{"formula": "Nb2GaSi", "sg": "P6_3/mmc", "xc": "DFT (PBEsol)", "density of states within about 0.2 eV of the Fermi energy [states/eV per atom]": 0.609}
{"formula": "Fe2MnPd", "sg": "Fm-3m", "xc": "DFT-LDA", "total magnetic moment per atom [Bohr magnetons per atom]": 2.14}
{"formula": "NiZnCl6", "sg": "R-3", "xc": "optB88-vdW", "theoretical Eg (direct) [eV]": 0.325}
{"formula": "Li2RaPbSe4", "sg": "I-42m", "xc": "DFT (PBEsol)", "E_form [eV per atom]": -1.02}
{"formula": "Mn3Co", "sg": "P6_3/mmc", "case": "at 2 GPa", "xc": "r2SCAN meta-GGA", "density of states within about 0.2 eV of the Fermi energy [states/eV per atom]": 1.099, "Hill shear modulus [GPa]": 160.2, "VRH-averaged elastic modulus E [GPa]": 410.8, "elastic stiffness coefficient c11 [GPa]": 513.8, "elastic stiffness coefficient c12 [GPa]": 224.2, "elastic stiffness coefficient c13 [GPa]": 186.1}
{"formula": "Hf5Zn3", "sg": "P4/mmm", "case": "-3% biaxial strain in the (001) plane", "xc": "DFT (PBEsol)", "remark": "doubtful", "ΔE vs. the undeformed cell [meV atom⁻¹]": 7.376}
{"formula": "Ba2SrZr3O9", "sg": "Pmm2", "xc": "DFT (PBEsol)", "density ρ [g/cm3]": 5.965, "average nearest-neighbor distance ⟨dNN⟩ [angstrom]": 2.228, "a [angstrom]": 4.165, "b [angstrom]": 12.49, "cell length c [angstrom]": 4.174, "mean Zr-site bond distance (CN = 6) [angstrom]": 2.085}
{"formula": "ZnTe", "sg": "F-43m", "case": "+1.2% shear strain between [110] and [001]", "xc": "r2SCAN meta-GGA", "theoretical band gap [eV]": 1.75, "observed": "unstrained ZnTe (cubic, F-43m): band gap = 2.26 eV (300 K)"}